optPBE-vdW predicts that Al2Tl2TeSe3 [P3m1] has a V/N of 26.2 Å3/atom. Stillinger-Weber (force field) gives monoclinic Cd2 Se3 Te1 Zn2 [Pm, #6] a V/N of 26.6 Å3/atom. DFT-LDA gives trigonal S2 Se4 Zr3 [P-3m1, #164] (+2% (0001) biaxial strain) a V/N of 23.6 Å3/atom. r2SCAN meta-GGA predicts that cubic Mg6ZnGa intermetallic [Pm-3, #200] has a V/N of 20.1 Å3/atom.